formula & symmetry & method & remark & result \\
\hline
NiCo5Ru & R3m & PET-OMat-S (machine-learned potential) & without LO-TO splitting & highest optical phonon frequency at Γ 265 cm-1 \\
Y4Ga2O & I4/mmm & GGA-PBEsol & - & electronic DOS in a window of about ±0.4 eV centered on the Fermi energy 0.582 states/eV per atom \\